Calculated properties

crystal	symmetry	system	functional	remark	result
amorphous InGaZnO4 with a low mass density of 5.53 g cm⁻³	-	O atom (neighbours Ga at 1.85 Å (which has 4 O), Zn at 1.89 Å (4 O), In at 2.10 Å (5 O)), defect-free quenched configuration #3	r²SCAN	not checked against measurements; a learned potential made the glass	initial-state O 1s core-level binding energy shift relative to the O average in the defect-free film -0.26 eV
a-Si3N4 with 4.3 NH2/nm² and 4.3 NH/nm²	-	reaction N-[C3H7Cl2Si]* + MoCl5 → N-MoCl4* + [C3H7Cl2Si]Cl at a full inhibitor layer of trichloro(propyl)silane (bound by Si(nPr)Cl3 + H* → SiC3H7Cl2* + HCl; 2.6 per nm²), surface cell area 1.16 nm², p = 10 Pa	transition-state theory on optB88-vdW//r2SCAN+rVV10	not checked against measurements; from a constrained structure, not a true saddle; its edge-sharing tetrahedra may be unusually reactive; one patch of a glass that a learned potential made; the final products' energy is unknown; the slab has a lower form; with estimated vibrations	log10 of the net rate per site in s⁻¹ at 250 °C, for this reaction in the absence of competing ones -30.8; log10 of the net rate per site in s⁻¹ at 400 °C, for this reaction in the absence of competing ones -24.4; log10 of the net rate per site in s⁻¹ at 550 °C, for this reaction in the absence of competing ones -20.3
TiN (100), bare	-	bis(ethylcyclopentadienyl)ruthenium adsorbed on a full inhibitor layer of isopropanol (bound by iPrOH → C3H7O* + ½ H2; 5.0 per nm²), less one molecule per cell,, surface cell area 1.78 nm², p = 10 Pa	transition-state theory on optB88-vdW//r2SCAN+rVV10	not checked against measurements; with estimated vibrations	base-10 logarithm of the equilibrium fractional coverage of the intact adsorbate at 250 °C, without reactions -5.8
an isolated pair of neutral Ti and Mn atoms	-	lowest electronic state found	scalar-relativistic r2SCAN	-	E(HOMO) at a distance of 1.8 Å -3.49 eV
atomic Br adlayer on Mo(111)	-	surface cell area 1.2 nm²	optB88-vdW//rev-vdW-DF2	-	average formation energy per adsorbed species at 10.0 per square nanometre, relative to Br2 in the gas phase -2.17 eV
Cu	Fm-3m, no. 225	freestanding 0.41-nm-thick (111)-oriented thin film, 2-layer slab at 300 K, current in the [10-1] direction	r²SCAN	not checked against measurements	ballistic Landauer conductance per unit width at μ − EF = -0.2 eV 6.37 G₀/nm; ballistic Landauer conductance per unit width at μ − EF = -0.1 eV 6.82 G₀/nm; ballistic Landauer conductance per unit width at μ − EF = +0.1 eV 7.10 G₀/nm; ballistic Landauer conductance per unit width at μ − EF = +0.2 eV 7.36 G₀/nm
Pca2_1 Hf0.5Zr0.5O2 (001) slab in vacuum (6 cation layers)	-	polar axis c, Hf and Zr in alternate planes, with 1 × (O added as a peroxide) on each face per 26 Å² cell, faces named by its polarization as cut	r2SCAN+rVV10	not checked against measurements; the film left that phase as it relaxed, and what it became depends on the search	mean cation–O bond length for 2-coordinate O on the positively polarized surface 2.03 Å; mean Bader partial charge on oxygen atoms bridging 2 cations at the face toward which the polarization points -1.26 e; mean cation–O bond length for 3-coordinate O on the positively polarized surface 2.05 Å; mean Bader partial charge on oxygen atoms bridging 3 cations at the face toward which the polarization points -1.27 e; mean cation–O bond length for 4-coordinate O on the positively polarized surface 2.24 Å; mean Bader partial charge on oxygen atoms bridging 4 cations at the face toward which the polarization points -1.36 e
α-cristobalite SiO2(101) with 4.9 Q3 silanols (single Si-OH) per nm²	-	reaction O-Hf(C5H5)(NMe2)2* + H → O-Hf(C5H5)(NMe2)* + HNMe2 (ligand's removal by a hydrogen atom; following O-H* + HfCp(NMe2)3 → O-Hf(C5H5)(NMe2)2* + HNMe2; the grafted Hf is bonded to one O of the surface), 1.63 nm² surface cell	HSE06-D3(BJ)//r2SCAN+rVV10	not checked against measurements; other bonds change too	reaction energy from separated reactants to separated products -0.37 eV; ΔE_rxn from the separated reactants to the adsorbed products, prior to desorption -1.42 eV; energy of desorption of the gaseous product 1.06 eV
intermetallic RuAl	Pm-3m, no. 221	freestanding 0.63-nm-thick (110)-oriented thin film, 3 atomic layers thick, top surface covered by an ordered fluorine overlayer at 7.9 atoms nm⁻², T = 300 K, current ∥ [001], from atomic-sphere projections	r²SCAN	-	fraction of the ballistic conductance carried by the adsorbed F atoms 1.0 %; ballistic conductance projected onto layer 1 from the top (Al + Ru), normalized to the total 30.5 %; ballistic conductance projected onto layer 2 from the top (Al + Ru), normalized to the total 35.0 %; ballistic conductance projected onto layer 3 from the top (Al + Ru), normalized to the total 33.5 %
gaseous V(NMe2)4	-	name: tetrakis(dimethylamido)vanadium	binary-encounter-Bethe (BEB) theory on Hartree-Fock orbitals with an ωB97M-V threshold	not checked against measurements; Hartree-Fock's electronic state may differ from DFT's	total electron-impact ionization cross section at 50 eV 32.2 Å²; total electron-impact ionization cross section at 70 eV 34.4 Å²; total electron-impact ionization cross section at 100 eV 33.8 Å²; total electron-impact ionization cross section at 200 eV 27.2 Å²; total electron-impact ionization cross section at 500 eV 16.1 Å²; total electron-impact ionization cross section at 1000 eV 9.82 Å²
Ni2Si	Pnma	interstitial O, most stable site, O next to 2 Si and 4 Ni	r²SCAN	-	minimum O-Si distance 1.75 Å; minimum O-Ni distance 2.05 Å; shortest distance from O to any Si site of the undistorted host lattice 1.60 Å
amorphous In-Ga-Zn oxide (In:Ga:Zn = 3:1:1)	-	Ga atom (bonded to 4 O; 3.31 Å from the defect) at an O vacancy holding one H (charge +1; as H on metal; the missing O was bonded to 1 In and 3 Zn; nearest metals In at 2.0 Å, Zn at 2.1 Å, Zn at 2.2 Å, Zn at 2.7 Å and Zn at 3.2 Å)	HSE06 on r2SCAN geometries	such values missed their lab check; a learned potential made the glass	C_Q(⁷¹Ga) -24.9 MHz